## AlN, Mg_{Al}–Zn_{Al} complex, charge -1, spin 1/2, about Cs symmetry, nucleus: N with 2 Al at 1.86 Å, 1 Mg at 2.05 Å and 1 Zn at 2.11 Å, with the most spin
DD-PBE0 on HSE06 geometries results
isotropic ¹⁴N hfcc: 15.1 MHz
¹⁴N dipolar HFCC A_dip (A∥ = A_iso + 2A_dip): 30.4 MHz
C_Q(¹⁴N): 5.77 MHz
Voronoi spin population of the atom: 0.641 electrons

## BN (space group F-43m), Cr on B's site, charge 0, spin 3/2, about C2v symmetry, nucleus: N with 4 B at 1.53 to 1.57 Å, 3.99 Å from the atom with the most spin, mean of 2 alike
HSE06 results
isotropic ¹⁴N hfcc: 1.96 MHz
¹⁴N dipolar HFCC A_dip (A∥ = A_iso + 2A_dip): 0.25 MHz
C_Q(¹⁴N): -0.58 MHz
asymmetry parameter η: 0.06
Voronoi spin population of the atom: 0.010 electrons
spin-up minus spin-down s occupation in the atom's PAW sphere: 0.002 electrons

## bixbyite In2O3, N_{O}–Ti_{In} complex, charge +3, spin 1/2, on the In site with 6 O at a mean 2.19 Å, about C1 symmetry, nucleus: N with 1 O at 1.34 Å, 1 Ti at 1.97 Å and 1 In at 2.52 Å, part of the defect and with the most spin
PBEsol on HSE06 geometries results
isotropic ¹⁴N hfcc: 13.9 MHz
¹⁴N dipolar HFCC A_dip (A∥ = A_iso + 2A_dip): 27.8 MHz
C_Q(¹⁴N): -5.11 MHz
Voronoi spin population of the atom: 0.568 electrons

## ZnGaInO4 (space group P2/m, #10), N_{O}–N_{O} complex, Ga and Zn ordered in rows, charge -1, spin 1/2, on the O site with 2 Ga and 2 Zn at a mean 2.03 Å and the O site with 2 Ga and 2 Zn at a mean 2.03 Å, about C1 symmetry, nucleus: N with 2 Ga at 1.86 to 1.87 Å and 2 Zn at 1.94 to 2.07 Å, part of the defect, 3.32 Å from the atom with the most spin
DD-PBE0 on HSE06 geometries results
isotropic ¹⁴N hfcc: -0.38 MHz
¹⁴N dipolar HFCC A_dip (A∥ = A_iso + 2A_dip): 0.27 MHz
C_Q(¹⁴N): -1.69 MHz
Voronoi spin population of the atom: 0.003 electrons

## GaN, Mn_{Ga}–V_{N} complex, charge +1, spin 2, about Cs symmetry, nucleus: N with 1 Mn at 1.93 Å and 3 Ga at 1.98 Å, 1.93 Å from the atom with the most spin
HSE06 results
isotropic ¹⁴N hfcc: -3.36 MHz
¹⁴N dipolar HFCC A_dip (A∥ = A_iso + 2A_dip): -1.80 MHz
C_Q(¹⁴N): 1.17 MHz
asymmetry parameter η: 0.12
Voronoi spin population of the atom: -0.087 electrons
spin-up minus spin-down s occupation in the atom's PAW sphere: -0.007 electrons

## Si2N2O (space group Cmc21), Al on Si's site next to N on O's site, charge 0, spin 1, about C1 symmetry, nucleus: N with 3 Si at 1.70 to 1.73 Å, 2.71 Å from the atom with the most spin
r2SCAN on HSE06 geometries results
remark: in a test radical the isotropic part was over 25% off the all-electron value
isotropic ¹⁴N hfcc: 3.99 MHz
¹⁴N dipolar HFCC A_dip (A∥ = A_iso + 2A_dip): 1.85 MHz

## β-Si3N4 (space group P63/m), interstitial Rh, charge +2, spin 1/2, about Ci symmetry, nucleus: N with 3 Si at 1.78 to 1.80 Å and 1 Rh at 2.29 Å, 2.29 Å from the atom with the most spin, mean of 2 alike, the lower in isotropic coupling's size of 2 such
r2SCAN on HSE06 geometries results
remark: in a test radical the isotropic part was over 25% off the all-electron value
isotropic ¹⁴N hfcc: 3.07 MHz
¹⁴N dipolar HFCC A_dip (A∥ = A_iso + 2A_dip): 0.44 MHz

## C-type Y2O3, N_{O}–N_{O} complex, charge -1, spin 1/2, about C2 symmetry, nucleus: N with 4 Y at 2.25 to 2.35 Å, part of the defect and with the most spin, mean of 2 alike
PBEsol on HSE06 geometries results
remark: this charge is never the stable one
isotropic ¹⁴N hfcc: 13.7 MHz
¹⁴N dipolar HFCC A_dip (A∥ = A_iso + 2A_dip): 19.0 MHz
C_Q(¹⁴N): 3.27 MHz
Voronoi spin population of the atom: 0.437 electrons

## MgO (space group Fm-3m), N on O's site next to Ti on Mg's site, charge -1, spin 1, about C2 symmetry, nucleus: N with 5 Mg at 2.05 to 2.07 Å and 1 Ti at 2.08 Å, part of the defect, 2.08 Å from the atom with the most spin
DD-PBE0 on HSE06 geometries results
isotropic ¹⁴N hfcc: -1.70 MHz
¹⁴N dipolar HFCC A_dip (A∥ = A_iso + 2A_dip): 0.86 MHz
C_Q(¹⁴N): 0.55 MHz
Voronoi spin population of the atom: 0.030 electrons